Relaxed structures from a DFT study of these cases:
- the etch step (*Ge)(*Si)SiF2 + F2(g) → (*Ge)SiF3 + *SiF (F2 breaking the Si-Si back bond; once the site has reacted with 1 F2) on Si0.5Ge0.5(100)-(2×1), with one F on each dimer atom
- the etch step F2(g) → F (on a further Si) + F (on the site's own Si), with the surface's Ge-Si and Si-Ge parted (the first reaction of F2 near the Si-Si back bond of (*Ge)(*Si)SiF2; once the site has reacted with 1 F2) on Si0.5Ge0.5(100)-(2×1), with one F on each dimer atom

They can include metastable forms, forms that only their symmetry keeps from distorting, and reference structures, such as a clean host or a free molecule. Many lattices were held, and may come from another functional. Learned potentials proposed many of the starting structures, and made any amorphous part.

A slab (12 F, 28 Ge, 16 H and 28 Si atoms), relaxed in r2SCAN+rVV10 with the first 32 atoms held:
84
Lattice="11.0667 0 0 0 11.0667 0 0 0 25" pbc="T T F"
H 3.598 0.842 6.015
H 9.121 0.841 6.005
H 4.704 1.916 6.021
H 10.257 1.954 6.036
H 0.807 3.582 6.037
H 6.372 3.599 6.016
H 1.93 4.685 6.029
H 7.483 4.721 6.046
H 9.133 6.326 6.044
H 3.584 6.371 6
H 4.724 7.489 6.036
H 10.237 7.505 6.044
H 0.831 9.102 6.049
H 6.342 9.119 6.042
H 1.928 10.234 6.016
H 7.467 10.225 6.018
Ge 2.767 0 6.959
Ge 8.3 0 6.959
Si 0 2.767 6.959
Ge 5.533 2.767 6.959
Ge 2.767 5.533 6.959
Si 8.3 5.533 6.959
Si 0 8.3 6.959
Si 5.533 8.3 6.959
Si 1.383 1.383 8.343
Ge 6.917 1.383 8.343
Si 4.15 4.15 8.343
Ge 9.683 4.15 8.343
Si 1.383 6.917 8.343
Si 6.917 6.917 8.343
Ge 4.15 9.683 8.343
Ge 9.683 9.683 8.343
Si 2.738 2.799 9.67
Si 0.037 5.52 9.704
Ge 5.531 5.535 9.733
Ge 2.747 8.285 9.747
Si 8.269 8.284 9.685
Si 5.542 11.062 9.715
Ge 0.004 0.04 9.776
Ge 8.333 2.741 9.792
Ge 4.128 1.398 11.029
Ge 9.653 6.888 11.035
Si 1.364 4.122 11.086
Si 6.938 4.164 11.078
Si 1.401 9.7 11.093
Ge 6.914 9.668 11.119
Si 9.713 1.402 11.233
Ge 4.152 6.924 11.223
Ge 5.559 2.804 12.432
Si 8.241 5.527 12.428
Ge 11.055 8.315 12.419
Si 2.773 11.062 12.405
Si 0.059 2.775 12.543
Ge 2.698 5.472 12.575
Si 5.549 8.341 12.596
Ge 8.335 11.027 12.604
Si 1.416 1.296 13.838
Si 6.956 6.911 13.847
Ge 6.798 1.338 13.938
Ge 4.169 4.1 13.948
Ge 9.71 4.261 13.854
Si 9.777 9.649 13.941
Si 4.112 9.752 13.853
Ge 1.315 6.942 13.964
Ge 3.243 2.174 15.126
Ge 8.811 7.799 15.113
Ge 2.25 8.888 15.086
Si 0.497 10.612 15.11
Si 4.972 0.42 15.165
Ge 8.442 2.642 15.16
Si 5.468 5.671 15.17
Si 10.549 6.054 15.19
F 9.694 1.415 15.421
F 4.405 6.704 15.758
F 6.217 4.968 16.375
F 5.356 0.022 16.66
F 10.878 5.612 16.683
F 8.336 8.231 16.738
F 0.295 10.898 16.662
F 2.756 2.596 16.75
F 8.107 3.074 16.795
F 2.639 8.602 16.764
F 5.607 8.697 17.534
F 5.902 7.413 18.016

A slab (12 F, 28 Ge, 16 H and 28 Si atoms), relaxed in r2SCAN+rVV10 with the first 32 atoms held:
84
Lattice="11.0667 0 0 0 11.0667 0 0 0 25" pbc="T T F"
H 3.598 0.842 6.015
H 9.121 0.841 6.005
H 4.704 1.916 6.021
H 10.257 1.954 6.036
H 0.807 3.582 6.037
H 6.372 3.599 6.016
H 1.93 4.685 6.029
H 7.483 4.721 6.046
H 9.133 6.326 6.044
H 3.584 6.371 6
H 4.724 7.489 6.036
H 10.237 7.505 6.044
H 0.831 9.102 6.049
H 6.342 9.119 6.042
H 1.928 10.234 6.016
H 7.467 10.225 6.018
Ge 2.767 0 6.959
Ge 8.3 0 6.959
Si 0 2.767 6.959
Ge 5.533 2.767 6.959
Ge 2.767 5.533 6.959
Si 8.3 5.533 6.959
Si 0 8.3 6.959
Si 5.533 8.3 6.959
Si 1.383 1.383 8.343
Ge 6.917 1.383 8.343
Si 4.15 4.15 8.343
Ge 9.683 4.15 8.343
Si 1.383 6.917 8.343
Si 6.917 6.917 8.343
Ge 4.15 9.683 8.343
Ge 9.683 9.683 8.343
Si 2.738 2.799 9.67
Si 0.038 5.52 9.704
Ge 5.531 5.535 9.733
Ge 2.747 8.285 9.748
Si 8.269 8.284 9.685
Si 5.542 11.063 9.716
Ge 0.003 0.041 9.775
Ge 8.332 2.742 9.792
Ge 4.13 1.4 11.03
Ge 9.654 6.889 11.036
Si 1.365 4.122 11.087
Si 6.937 4.164 11.078
Si 1.4 9.701 11.092
Ge 6.914 9.668 11.119
Si 9.712 1.402 11.233
Ge 4.152 6.924 11.223
Ge 5.557 2.807 12.437
Si 8.24 5.526 12.426
Ge 11.055 8.316 12.42
Si 2.772 11.064 12.403
Si 0.059 2.775 12.544
Ge 2.699 5.472 12.576
Si 5.549 8.342 12.594
Ge 8.334 11.028 12.605
Si 1.417 1.297 13.837
Si 6.956 6.911 13.842
Si 4.111 9.752 13.85
Ge 6.797 1.337 13.941
Ge 9.709 4.261 13.853
Si 9.776 9.649 13.943
Ge 4.169 4.104 13.956
Ge 1.315 6.943 13.963
Ge 3.244 2.173 15.128
Ge 8.808 7.798 15.111
Ge 2.251 8.888 15.084
Si 0.498 10.612 15.11
Si 4.971 0.417 15.165
Ge 8.443 2.642 15.161
Si 5.477 5.673 15.176
Si 10.549 6.054 15.189
F 9.696 1.414 15.416
F 4.428 6.706 15.785
F 6.241 4.963 16.369
F 5.356 0.009 16.658
F 10.883 5.613 16.681
F 8.312 8.22 16.732
F 0.296 10.897 16.661
F 2.755 2.593 16.752
F 8.117 3.07 16.799
F 2.644 8.605 16.762
F 5.589 8.677 17.623
F 5.862 7.405 18.146

A slab (12 F, 28 Ge, 16 H and 28 Si atoms), relaxed in r2SCAN+rVV10 with the first 32 atoms held:
84
Lattice="11.0667 0 0 0 11.0667 0 0 0 25" pbc="T T F"
H 3.598 0.842 6.015
H 9.121 0.841 6.005
H 4.704 1.916 6.021
H 10.257 1.954 6.036
H 0.807 3.582 6.037
H 6.372 3.599 6.016
H 1.93 4.685 6.029
H 7.483 4.721 6.046
H 9.133 6.326 6.044
H 3.584 6.371 6
H 4.724 7.489 6.036
H 10.237 7.505 6.044
H 0.831 9.102 6.049
H 6.342 9.119 6.042
H 1.928 10.234 6.016
H 7.467 10.225 6.018
Ge 2.767 0 6.959
Ge 8.3 0 6.959
Si 0 2.767 6.959
Ge 5.533 2.767 6.959
Ge 2.767 5.533 6.959
Si 8.3 5.533 6.959
Si 0 8.3 6.959
Si 5.533 8.3 6.959
Si 1.383 1.383 8.343
Ge 6.917 1.383 8.343
Si 4.15 4.15 8.343
Ge 9.683 4.15 8.343
Si 1.383 6.917 8.343
Si 6.917 6.917 8.343
Ge 4.15 9.683 8.343
Ge 9.683 9.683 8.343
Si 5.532 0.023 9.696
Si 2.741 2.804 9.675
Si 0.044 5.514 9.726
Ge 5.535 5.525 9.733
Ge 2.75 8.271 9.743
Si 8.276 8.281 9.678
Ge 11.063 0.042 9.774
Ge 8.323 2.745 9.795
Ge 4.13 1.409 11.041
Si 1.403 4.13 11.123
Si 6.919 4.147 11.099
Ge 9.625 6.867 11.055
Si 1.39 9.679 11.07
Ge 6.952 9.735 11.054
Si 9.712 1.416 11.232
Ge 4.17 6.921 11.221
Ge 11.056 8.289 12.408
Si 2.754 11.05 12.367
Si 0.053 2.786 12.542
Ge 5.568 2.781 12.487
Si 8.191 5.513 12.472
Si 5.564 8.437 12.469
Ge 2.756 5.477 12.645
Ge 8.347 11.037 12.614
Si 1.349 1.224 13.787
Si 6.938 7.076 13.764
Si 4.114 9.752 13.787
Ge 9.695 4.245 13.879
Si 9.781 9.616 13.926
Ge 6.806 1.309 13.994
Ge 4.139 4.003 14.037
Ge 1.304 6.927 13.97
F 5.693 6.563 14.698
Ge 2.282 8.865 15.045
Ge 3.146 2.046 15.073
Ge 8.791 7.801 15.112
Si 0.496 10.558 15.1
Si 4.939 0.375 15.165
Ge 8.504 2.579 15.199
Si 10.527 6.051 15.204
F 9.767 1.322 15.267
F 6.971 4.759 15.722
Si 5.408 4.505 15.987
F 5.297 10.984 16.645
F 2.613 2.533 16.669
F 5.441 3.111 16.747
F 10.858 5.628 16.702
F 8.259 8.255 16.713
F 2.805 8.488 16.671
F 0.305 10.852 16.651
F 8.36 2.838 16.898
F 4.85 5.574 16.982

A slab (10 F, 28 Ge, 16 H and 28 Si atoms), relaxed in r2SCAN+rVV10 with the first 32 atoms held:
82
Lattice="11.0667 0 0 0 11.0667 0 0 0 27.5" pbc="T T F"
H 3.598 0.842 6.015
H 9.121 0.841 6.005
H 4.704 1.916 6.021
H 10.257 1.954 6.036
H 0.807 3.582 6.037
H 6.372 3.599 6.017
H 1.93 4.685 6.029
H 7.483 4.721 6.046
H 9.133 6.326 6.044
H 3.584 6.371 6
H 4.724 7.489 6.036
H 10.237 7.505 6.044
H 0.831 9.102 6.049
H 6.342 9.119 6.042
H 1.928 10.234 6.017
H 7.467 10.225 6.018
Ge 2.767 0 6.959
Ge 8.3 0 6.959
Si 0 2.767 6.959
Ge 5.533 2.767 6.959
Ge 2.767 5.533 6.959
Si 8.3 5.533 6.959
Si 0 8.3 6.959
Si 5.533 8.3 6.959
Si 1.383 1.383 8.343
Ge 6.917 1.383 8.343
Si 4.15 4.15 8.343
Ge 9.683 4.15 8.343
Si 1.383 6.917 8.343
Si 6.917 6.917 8.343
Ge 4.15 9.683 8.343
Ge 9.683 9.683 8.343
Si 5.54 -0.001 9.714
Si 2.738 2.799 9.671
Si 0.04 5.518 9.703
Ge 5.531 5.533 9.729
Ge 2.745 8.286 9.745
Si 8.269 8.284 9.686
Ge 0.001 0.043 9.775
Ge 8.333 2.738 9.79
Ge 4.131 1.403 11.033
Ge 9.655 6.885 11.033
Si 1.362 4.119 11.089
Si 6.935 4.157 11.073
Si 1.397 9.7 11.089
Ge 6.914 9.674 11.117
Si 9.711 1.403 11.236
Ge 4.149 6.923 11.215
Ge 5.557 2.809 12.445
Si 8.244 5.517 12.415
Ge 11.05 8.316 12.418
Si 2.771 11.062 12.397
Si 0.055 2.774 12.549
Ge 2.695 5.476 12.573
Si 5.542 8.344 12.579
Ge 8.329 11.034 12.609
Si 1.419 1.294 13.834
Si 6.956 6.914 13.807
Si 4.112 9.754 13.841
Ge 9.702 4.259 13.864
Si 9.777 9.653 13.94
Ge 6.796 1.343 13.955
Ge 4.162 4.115 13.957
Ge 1.309 6.943 13.961
Ge 3.242 2.174 15.126
Ge 8.797 7.799 15.089
Ge 2.256 8.885 15.077
Si 0.501 10.611 15.111
Si 4.968 0.414 15.168
Ge 8.452 2.631 15.186
Si 5.552 5.623 15.162
Si 10.541 6.059 15.189
F 9.719 1.389 15.326
F 4.617 6.605 15.991
F 6.444 4.789 16.183
F 2.746 2.59 16.749
F 10.869 5.627 16.686
F 8.243 8.21 16.696
F 2.681 8.573 16.743
F 0.296 10.897 16.662
F 5.348 11.061 16.656
F 8.226 2.947 16.864

A slab (12 F, 28 Ge, 16 H and 28 Si atoms), relaxed in r2SCAN+rVV10 with the first 32 atoms held:
84
Lattice="11.0667 0 0 0 11.0667 0 0 0 27.5" pbc="T T F"
H 3.598 0.842 6.015
H 9.121 0.841 6.005
H 4.704 1.916 6.021
H 10.257 1.954 6.036
H 0.807 3.582 6.037
H 6.372 3.599 6.017
H 1.93 4.685 6.029
H 7.483 4.721 6.046
H 9.133 6.326 6.044
H 3.584 6.371 6
H 4.724 7.489 6.036
H 10.237 7.505 6.044
H 0.831 9.102 6.049
H 6.342 9.119 6.042
H 1.928 10.234 6.017
H 7.467 10.225 6.018
Ge 2.767 0 6.959
Ge 8.3 0 6.959
Si 0 2.767 6.959
Ge 5.533 2.767 6.959
Ge 2.767 5.533 6.959
Si 8.3 5.533 6.959
Si 0 8.3 6.959
Si 5.533 8.3 6.959
Si 1.383 1.383 8.343
Ge 6.917 1.383 8.343
Si 4.15 4.15 8.343
Ge 9.683 4.15 8.343
Si 1.383 6.917 8.343
Si 6.917 6.917 8.343
Ge 4.15 9.683 8.343
Ge 9.683 9.683 8.343
Si 5.541 0.002 9.713
Si 2.738 2.8 9.672
Si 0.042 5.518 9.703
Ge 5.532 5.533 9.73
Ge 2.745 8.286 9.742
Si 8.268 8.285 9.686
Ge 11.065 0.045 9.775
Ge 8.331 2.74 9.792
Ge 4.133 1.404 11.033
Ge 9.654 6.882 11.03
Si 1.365 4.12 11.092
Si 6.931 4.156 11.08
Si 1.396 9.698 11.082
Ge 6.918 9.682 11.114
Si 9.708 1.405 11.238
Ge 4.149 6.925 11.214
Si 8.243 5.519 12.417
Ge 11.048 8.318 12.411
Si 2.771 11.06 12.387
Si 0.053 2.778 12.55
Ge 5.551 2.81 12.457
Ge 2.7 5.478 12.577
Si 5.539 8.358 12.569
Ge 8.326 11.041 12.616
Si 1.42 1.289 13.818
Si 6.952 6.934 13.792
Si 4.114 9.764 13.838
Ge 9.7 4.258 13.871
Si 9.781 9.656 13.936
Ge 6.797 1.351 13.973
Ge 4.158 4.12 13.977
Ge 1.308 6.946 13.952
Ge 3.224 2.171 15.128
Ge 8.797 7.803 15.077
Ge 2.264 8.882 15.071
Si 0.507 10.611 15.109
Si 4.962 0.422 15.177
Ge 8.468 2.626 15.207
Si 5.644 5.559 15.152
Si 10.54 6.065 15.184
F 9.737 1.37 15.25
F 6.694 4.634 15.933
F 4.844 6.416 16.219
F 5.339 0.002 16.668
F 2.628 2.559 16.723
F 10.865 5.645 16.685
F 8.244 8.205 16.688
F 2.73 8.51 16.715
F 0.297 10.904 16.658
F 8.333 2.854 16.909
F 5.381 2.624 17.624
F 4.872 3.896 17.923

A slab (12 F, 28 Ge, 16 H and 28 Si atoms), relaxed in r2SCAN+rVV10 with the first 32 atoms held:
84
Lattice="11.0667 0 0 0 11.0667 0 0 0 27.5" pbc="T T F"
H 3.598 0.842 6.015
H 9.121 0.841 6.005
H 4.704 1.916 6.021
H 10.257 1.954 6.036
H 0.807 3.582 6.037
H 6.372 3.599 6.017
H 1.93 4.685 6.029
H 7.483 4.721 6.046
H 9.133 6.326 6.044
H 3.584 6.371 6
H 4.724 7.489 6.036
H 10.237 7.505 6.044
H 0.831 9.102 6.049
H 6.342 9.119 6.042
H 1.928 10.234 6.017
H 7.467 10.225 6.018
Ge 2.767 0 6.959
Ge 8.3 0 6.959
Si 0 2.767 6.959
Ge 5.533 2.767 6.959
Ge 2.767 5.533 6.959
Si 8.3 5.533 6.959
Si 0 8.3 6.959
Si 5.533 8.3 6.959
Si 1.383 1.383 8.343
Ge 6.917 1.383 8.343
Si 4.15 4.15 8.343
Ge 9.683 4.15 8.343
Si 1.383 6.917 8.343
Si 6.917 6.917 8.343
Ge 4.15 9.683 8.343
Ge 9.683 9.683 8.343
Si 2.738 2.798 9.666
Si 0.019 5.529 9.694
Ge 5.55 5.512 9.736
Ge 2.761 8.285 9.738
Si 8.268 8.279 9.692
Si 5.555 11.049 9.732
Ge 0.006 0.047 9.769
Ge 8.308 2.765 9.788
Ge 4.167 1.431 11.027
Si 1.322 4.108 11.049
Si 6.925 4.15 11.138
Ge 9.642 6.884 11.054
Si 1.427 9.714 11.071
Si 9.678 1.406 11.191
Ge 4.147 6.887 11.199
Ge 6.906 9.622 11.157
Si 2.831 0.009 12.37
Ge 0.013 8.338 12.381
Si 0.009 2.776 12.505
Ge 5.488 2.853 12.531
Ge 2.641 5.453 12.525
Si 8.252 5.517 12.488
Si 5.547 8.239 12.636
Ge 8.327 11.057 12.579
Si 1.443 1.312 13.748
Si 4.131 9.714 13.797
Ge 9.748 4.287 13.914
Ge 1.319 6.96 13.926
Si 9.879 9.761 13.867
Ge 6.844 1.383 13.951
Ge 4.462 4.598 13.989
Si 7.053 6.935 13.957
Ge 2.716 3.121 14.646
Ge 8.949 7.954 15.052
Ge 2.284 8.886 15.053
Si 0.579 10.665 15.108
Si 5.354 0.036 15.209
Ge 8.531 2.612 15.206
Si 10.585 6.127 15.214
F 9.807 1.365 15.259
F 1.473 3.96 15.583
F 6.394 4.198 15.859
Si 6.514 5.798 15.94
F 4.329 1.007 15.977
F 6.121 10.26 16.307
F 8.45 8.52 16.634
F 10.867 5.802 16.742
F 5.274 6.359 16.724
F 2.795 8.524 16.687
F 0.37 10.951 16.657
F 8.381 2.833 16.91
F 7.792 5.926 16.867

A slab (12 F, 28 Ge, 16 H and 28 Si atoms), relaxed in r2SCAN+rVV10 with the first 32 atoms held:
84
Lattice="11.0667 0 0 0 11.0667 0 0 0 27.5" pbc="T T F"
H 3.598 0.842 6.015
H 9.121 0.841 6.005
H 4.704 1.916 6.021
H 10.257 1.954 6.036
H 0.807 3.582 6.037
H 6.372 3.599 6.017
H 1.93 4.685 6.029
H 7.483 4.721 6.046
H 9.133 6.326 6.044
H 3.584 6.371 6
H 4.724 7.489 6.036
H 10.237 7.505 6.044
H 0.831 9.102 6.049
H 6.342 9.119 6.042
H 1.928 10.234 6.017
H 7.467 10.225 6.018
Ge 2.767 0 6.959
Ge 8.3 0 6.959
Si 0 2.767 6.959
Ge 5.533 2.767 6.959
Ge 2.767 5.533 6.959
Si 8.3 5.533 6.959
Si 0 8.3 6.959
Si 5.533 8.3 6.959
Si 1.383 1.383 8.343
Ge 6.917 1.383 8.343
Si 4.15 4.15 8.343
Ge 9.683 4.15 8.343
Si 1.383 6.917 8.343
Si 6.917 6.917 8.343
Ge 4.15 9.683 8.343
Ge 9.683 9.683 8.343
Si 2.743 2.798 9.671
Si 0.041 5.519 9.702
Ge 5.533 5.531 9.73
Ge 2.747 8.284 9.743
Si 8.267 8.288 9.686
Si 5.543 11.065 9.715
Ge 11.064 0.044 9.775
Ge 8.33 2.739 9.792
Ge 4.139 1.403 11.034
Ge 9.654 6.886 11.028
Si 1.369 4.121 11.084
Si 6.93 4.152 11.082
Si 1.395 9.697 11.081
Ge 6.917 9.679 11.123
Si 9.704 1.403 11.238
Ge 4.151 6.923 11.216
Si 8.244 5.52 12.412
Ge 11.049 8.317 12.412
Si 2.774 11.057 12.381
Si 0.059 2.776 12.534
Ge 5.556 2.805 12.467
Ge 2.698 5.476 12.575
Si 5.543 8.347 12.579
Ge 8.322 11.044 12.628
Si 1.417 1.284 13.806
Ge 9.717 4.267 13.846
Si 6.954 6.916 13.808
Si 4.116 9.765 13.833
Si 9.778 9.65 13.938
Ge 6.798 1.356 14.004
Ge 4.153 4.114 13.974
Ge 1.313 6.948 13.954
Ge 3.21 2.17 15.123
Ge 8.8 7.796 15.085
Ge 2.266 8.888 15.069
Si 0.506 10.611 15.1
Si 4.952 0.415 15.19
F 9.75 1.367 15.226
Ge 8.503 2.643 15.197
Si 5.608 5.569 15.167
Si 10.548 6.061 15.182
F 6.592 4.661 16.04
F 4.758 6.479 16.15
F 0.305 10.914 16.649
F 2.572 2.591 16.701
F 10.873 5.627 16.678
F 8.251 8.205 16.695
F 2.712 8.546 16.723
F 5.313 11.006 16.665
F 8.492 2.959 16.893
F 4.791 2.656 17.659
F 6.188 2.535 17.832

A slab (12 F, 28 Ge, 16 H and 28 Si atoms), relaxed in r2SCAN+rVV10 with the first 32 atoms held:
84
Lattice="11.0667 0 0 0 11.0667 0 0 0 25" pbc="T T F"
H 3.598 0.842 6.015
H 9.121 0.841 6.005
H 4.704 1.916 6.021
H 10.257 1.954 6.036
H 0.807 3.582 6.037
H 6.372 3.599 6.016
H 1.93 4.685 6.029
H 7.483 4.721 6.046
H 9.133 6.326 6.044
H 3.584 6.371 6
H 4.724 7.489 6.036
H 10.237 7.505 6.044
H 0.831 9.102 6.049
H 6.342 9.119 6.042
H 1.928 10.234 6.016
H 7.467 10.225 6.018
Ge 2.767 0 6.959
Ge 8.3 0 6.959
Si 0 2.767 6.959
Ge 5.533 2.767 6.959
Ge 2.767 5.533 6.959
Si 8.3 5.533 6.959
Si 0 8.3 6.959
Si 5.533 8.3 6.959
Si 1.383 1.383 8.343
Ge 6.917 1.383 8.343
Si 4.15 4.15 8.343
Ge 9.683 4.15 8.343
Si 1.383 6.917 8.343
Si 6.917 6.917 8.343
Ge 4.15 9.683 8.343
Ge 9.683 9.683 8.343
Si 5.537 0 9.746
Si 2.746 2.795 9.672
Si 0.058 5.513 9.679
Ge 5.531 5.532 9.733
Si 8.261 8.295 9.677
Ge 0 0.043 9.772
Ge 8.321 2.74 9.791
Ge 2.751 8.277 9.753
Ge 9.718 6.934 10.967
Ge 4.15 1.45 11.078
Si 1.351 4.103 11.072
Si 6.95 4.184 11.083
Si 1.417 9.716 11.082
Si 9.692 1.392 11.227
Ge 4.135 6.888 11.235
Ge 6.891 9.625 11.154
Si 8.354 5.553 12.316
Ge 11.063 8.349 12.411
Si 2.784 11.065 12.404
Si 0.046 2.759 12.53
Ge 5.572 2.888 12.519
Ge 2.653 5.448 12.577
Si 5.528 8.262 12.647
Ge 8.302 11.031 12.605
Si 1.356 1.243 13.819
Ge 9.725 4.271 13.818
Si 7.095 6.865 13.775
Si 4.101 9.729 13.855
Si 9.748 9.653 13.934
Ge 6.785 1.343 13.959
Ge 4.041 4.076 14.029
Ge 1.29 6.949 13.951
F 6.513 5.64 14.693
Ge 3.167 2.079 15.101
Ge 8.368 2.742 15.13
Ge 8.83 7.802 15.114
Ge 2.224 8.889 15.082
Si 0.454 10.591 15.114
Si 4.954 0.394 15.165
Si 10.549 6.047 15.197
F 4.583 6.982 15.615
F 9.584 1.599 15.7
Si 4.265 5.457 15.947
F 2.777 5.485 16.485
F 7.773 3.471 16.583
F 2.753 2.513 16.746
F 10.869 5.587 16.683
F 8.251 8.241 16.702
F 0.239 10.904 16.656
F 5.336 11.062 16.657
F 2.612 8.583 16.759
F 5.218 4.964 17.084

A slab (12 F, 28 Ge, 16 H and 28 Si atoms), relaxed in r2SCAN+rVV10 with the first 32 atoms held:
84
Lattice="11.0667 0 0 0 11.0667 0 0 0 25" pbc="T T F"
H 3.598 0.842 6.015
H 9.121 0.841 6.005
H 4.704 1.916 6.021
H 10.257 1.954 6.036
H 0.807 3.582 6.037
H 6.372 3.599 6.016
H 1.93 4.685 6.029
H 7.483 4.721 6.046
H 9.133 6.326 6.044
H 3.584 6.371 6
H 4.724 7.489 6.036
H 10.237 7.505 6.044
H 0.831 9.102 6.049
H 6.342 9.119 6.042
H 1.928 10.234 6.016
H 7.467 10.225 6.018
Ge 2.767 0 6.959
Ge 8.3 0 6.959
Si 0 2.767 6.959
Ge 5.533 2.767 6.959
Ge 2.767 5.533 6.959
Si 8.3 5.533 6.959
Si 0 8.3 6.959
Si 5.533 8.3 6.959
Si 1.383 1.383 8.343
Ge 6.917 1.383 8.343
Si 4.15 4.15 8.343
Ge 9.683 4.15 8.343
Si 1.383 6.917 8.343
Si 6.917 6.917 8.343
Ge 4.15 9.683 8.343
Ge 9.683 9.683 8.343
Si 5.532 0.023 9.696
Si 2.741 2.803 9.676
Si 0.044 5.515 9.725
Ge 5.535 5.525 9.733
Ge 2.75 8.27 9.743
Si 8.276 8.281 9.678
Ge 11.063 0.042 9.774
Ge 8.323 2.745 9.795
Ge 4.131 1.409 11.041
Si 1.403 4.129 11.123
Si 6.919 4.148 11.099
Ge 9.627 6.869 11.055
Si 1.391 9.68 11.07
Ge 6.951 9.734 11.054
Si 9.712 1.416 11.232
Ge 4.17 6.92 11.221
Ge 11.058 8.29 12.408
Si 2.755 11.05 12.366
Si 0.053 2.786 12.543
Ge 5.568 2.782 12.488
Si 8.194 5.514 12.471
Si 5.564 8.437 12.47
Ge 2.755 5.476 12.645
Ge 8.347 11.036 12.613
Si 1.35 1.223 13.786
Si 6.941 7.075 13.761
Si 4.114 9.752 13.787
Ge 9.695 4.246 13.88
Si 9.781 9.615 13.926
Ge 6.806 1.308 13.993
Ge 4.138 4.002 14.04
Ge 1.304 6.925 13.97
F 5.695 6.553 14.691
Ge 2.282 8.864 15.046
Ge 3.145 2.045 15.075
Ge 8.791 7.8 15.113
Si 0.495 10.558 15.1
Si 4.941 0.374 15.167
Ge 8.505 2.577 15.199
Si 10.528 6.051 15.205
F 9.769 1.321 15.264
F 6.97 4.753 15.73
Si 5.407 4.505 15.991
F 5.303 10.981 16.645
F 2.604 2.529 16.67
F 10.86 5.628 16.702
F 8.259 8.255 16.713
F 2.805 8.488 16.671
F 0.305 10.852 16.651
F 5.431 3.114 16.757
F 8.36 2.829 16.899
F 4.849 5.581 16.979

A slab (12 F, 28 Ge, 16 H and 28 Si atoms), relaxed in r2SCAN+rVV10 with the first 32 atoms held:
84
Lattice="11.0667 0 0 0 11.0667 0 0 0 25" pbc="T T F"
H 3.598 0.842 6.015
H 9.121 0.841 6.005
H 4.704 1.916 6.021
H 10.257 1.954 6.036
H 0.807 3.582 6.037
H 6.372 3.599 6.016
H 1.93 4.685 6.029
H 7.483 4.721 6.046
H 9.133 6.326 6.044
H 3.584 6.371 6
H 4.724 7.489 6.036
H 10.237 7.505 6.044
H 0.831 9.102 6.049
H 6.342 9.119 6.042
H 1.928 10.234 6.016
H 7.467 10.225 6.018
Ge 2.767 0 6.959
Ge 8.3 0 6.959
Si 0 2.767 6.959
Ge 5.533 2.767 6.959
Ge 2.767 5.533 6.959
Si 8.3 5.533 6.959
Si 0 8.3 6.959
Si 5.533 8.3 6.959
Si 1.383 1.383 8.343
Ge 6.917 1.383 8.343
Si 4.15 4.15 8.343
Ge 9.683 4.15 8.343
Si 1.383 6.917 8.343
Si 6.917 6.917 8.343
Ge 4.15 9.683 8.343
Ge 9.683 9.683 8.343
Si 2.743 2.799 9.671
Si 0.042 5.518 9.701
Ge 5.531 5.532 9.735
Ge 2.746 8.283 9.743
Si 8.269 8.288 9.686
Si 5.544 11.065 9.714
Ge 11.063 0.044 9.776
Ge 8.328 2.741 9.792
Ge 4.14 1.404 11.033
Ge 9.657 6.886 11.027
Si 1.369 4.121 11.085
Si 6.93 4.155 11.085
Si 1.396 9.697 11.081
Ge 6.92 9.682 11.121
Si 9.703 1.404 11.238
Ge 4.149 6.925 11.219
Si 8.245 5.523 12.413
Ge 11.052 8.314 12.413
Si 2.774 11.058 12.38
Si 0.058 2.777 12.535
Ge 5.557 2.805 12.467
Ge 2.696 5.477 12.577
Si 5.544 8.352 12.577
Ge 8.322 11.044 12.63
Si 1.416 1.284 13.804
Ge 9.717 4.269 13.849
Si 6.954 6.922 13.806
Si 4.115 9.765 13.832
Si 9.779 9.648 13.936
Ge 6.797 1.357 14.004
Ge 4.152 4.114 13.973
Ge 1.312 6.946 13.959
Ge 3.209 2.169 15.12
Ge 8.798 7.799 15.091
Ge 2.265 8.887 15.069
Si 0.505 10.61 15.099
Si 4.951 0.414 15.189
F 9.748 1.365 15.23
Ge 8.502 2.643 15.194
Si 5.614 5.567 15.161
Si 10.545 6.062 15.188
F 6.611 4.653 16.015
F 4.774 6.466 16.161
F 0.301 10.911 16.648
F 2.568 2.591 16.697
F 10.873 5.626 16.682
F 8.247 8.211 16.699
F 2.713 8.547 16.724
F 5.312 11.005 16.664
F 8.488 2.955 16.892
F 4.791 2.653 17.663
F 6.191 2.537 17.806
